Computed values

formula  case  theory  remark  binding energy E_b of the carbon 1s level with respect to the vacuum level of the surface without adsorbates (calibrated to one measured line) [eV]
α-cristobalite SiO2(101) surface with 4.9 single silanol groups per nm²  C atom (in C7H9O2Si; bonded to H and 2 C; one of 5 alike) of the adsorbed product of the step O-SiPh(OMe)2* + H2O → O-SiPh(OH)(OMe)* + MeOH (earlier: SiPh(OMe)3 binds at O-H and loses OMe as MeOH), adsorbed at a surface density of 0.61 × 10¹⁴ per cm²  PBEsol ΔSCF on r2SCAN+rVV10 geometries  its lab check passed, but had no case like this; the product may have lower forms  290.27